DFT results

rearrangement of Ti(NH2)I* into Ti(HI)(NH)* on the N/Ti termination of TiN(100); rev-vdW-DF2 (remark: this method puts whole depositions too far uphill); reaction energy relative to isolated adsorbed species, without coadsorbate interactions 2.66 eV
B- and P-doped silica glass with B:P:Si = 3:2:14 (simulated as Si28B6P4O75), reaction B-O + HF → B-F + H-O of one molecule with one B-O bond, at one 1.35 Å bond picked as typical, with the attacked B bonded to 3 O, and the leaving O to 1 B and 1 Si at an angle of 142° to the bond; r²SCAN on r²SCAN+rVV10 geometries (remark: the same calculation in r2SCAN+rVV10 missed its lab check on reaction energies; the glass is a bond-switching model); ΔrE relative to the infinitely separated molecule and glass, negative if exoergic -0.27 eV
elementary step Mo(NH3)Cl3* → Mo(NH3)Cl2* + Cl* on β-Mo2N(001) (Mo/N termination); r²SCAN+rVV10//rev-vdW-DF2 (remark: this method puts whole depositions too far uphill); reaction energy relative to isolated adsorbed species, without coadsorbate interactions -0.23 eV
amorphous Zr2Al2O7, reaction Zr-O + H2O → Zr-OH + H-O of one molecule with one Zr-O bond, at one 2.06 Å bond picked as typical, with the attacked Zr bonded to 8 O, and the leaving O to 3 Zr at angles of 111° and 121° to the bond; rev-vdW-DF2 on r²SCAN+rVV10 geometries (remark: the same calculation in r2SCAN+rVV10 missed its lab check on reaction energies; a learned potential made the glass; other bonds change too; the search is unsure in glasses with a metal; the attacked bond doesn't fully break); ΔrE relative to the infinitely separated molecule and glass, negative if exoergic 1.62 eV
H-transfer step from adsorbed CHC to the Cu(111) surface, CHC* → C2* + H*; r²SCAN+rVV10//rev-vdW-DF2 (remark: not checked against measurements); reaction energy relative to isolated adsorbed species, without coadsorbate interactions 0.42 eV
Mo(110) (clean surface), reaction C5H7O2* + H2O → Hacac + OH* at a full inhibitor layer of acetylacetone (enol) (bound by Hacac → C5H7O2* + ½ H2; 3.3 per nm²), 1.54 nm² cell; rev-vdW-DF2//r²SCAN+rVV10 (remark: r2SCAN+rVV10 missed its lab check on layers' densities and losses; the reference surface relaxed to a lower form); reaction energy to the adsorbed products, relative to the separated reactants 0.19 eV; overall reaction energy, separated reactants to separated products 1.56 eV; ΔEr for non-interacting reactants going to non-interacting products, with the surface annealed 0.84 eV; gaseous product desorption energy 1.37 eV
Ag(111) at a terrace loading of 3.5 Br/nm², etch step *AgBr + *Br → AgBr2(g) (the Ag is an adatom, and takes Br from the terrace), 1.15 nm² cell; rev-vdW-DF2//r²SCAN+rVV10 (remark: not checked against measurements; another form of the site takes a further ligand with no barrier); ΔE_rxn before desorption of the products -0.03 eV; ΔEr to the lowest-energy adsorbed product found -0.34 eV
the reaction Al(CH3CH(CH2)CH3)(N(CH3)2)* → Al(N(CH3)2)* + CH3CH(CH2)CH3* on Al-terminated γ-TiAl(110); r²SCAN+rVV10//rev-vdW-DF2 (remark: this method puts whole depositions too far uphill; the slab's lower magnetic state isn't used); reaction energy relative to isolated adsorbed species, without coadsorbate interactions 0.97 eV
reaction Ru(CH2C(CH)CH2)(CO)3* → Ru(CO)3* + CH2C(CH)CH2* on Ru/Si-terminated CsCl-type RuSi(110); RPBE//rev-vdW-DF2 (remark: this method puts whole depositions too far uphill); reaction energy relative to isolated adsorbed species, without coadsorbate interactions -0.20 eV
reaction CCHCH2CHCCH2CH2CHO* + O* → CCHCH2CHCCH2CH2CO* + OH* on the Ir(111) surface; rev-vdW-DF2 (remark: not checked against measurements); reaction energy relative to isolated adsorbed species, without coadsorbate interactions -0.53 eV
the reaction CH2OH* → CHOH* + H* on Si-terminated tetragonal WSi2(112); rev-vdW-DF2 (remark: not checked against measurements; the surface itself rearranges); reaction energy relative to isolated adsorbed species, without coadsorbate interactions 0.13 eV
W(110) (clean surface), reaction MoO2Cl2 → MoO2Cl* + Cl* at a full inhibitor layer of acetic acid (bound by AcOH → C2H3O2* + ½ H2; 7.4 per nm²), less one molecule per cell,, 1.48 nm² cell; optB88-vdW//r²SCAN+rVV10 (remark: not checked against measurements; a product has no bond to the surface, and might desorb; the inhibitors move aside, over an unknown barrier); reaction energy to the adsorbed products, relative to the separated reactants 0.30 eV